| formula | system | method | remark | result |
|---|---|---|---|---|
| substitutional B at the Mo site 5.0 Å below the Si-terminated (112) surface of tetragonal MoSi2 | off-site relaxation of B | BEEF-vdW on rescaled rev-vdW-DF2 geometries | the same calculation in rev-vdW-DF2 missed its lab check on pure metals; metastable, as the impurity lies lower away from the site | substitution energy (B taken from gaseous BH3 minus 3/2 H2, Mo returned to solid Mo) 4.34 eV |
| transition state of the gas-phase abstraction Ru(CH2CHCHCH2)(PhEt) + CH3 → Ru(cyclo[C(CH2CH2)CHCHCHCHCH])(CH2CHCHCH2) + CH4 | doublet path; PhEt: ethylbenzene | ωB97X-D3(BJ) | - | C-H distance (breaking bond) 1.33 Å; C-H Mayer bond order (breaking bond) 0.53; C-H distance (forming bond) 1.37 Å; C-H Mayer bond order (forming bond) 0.54 |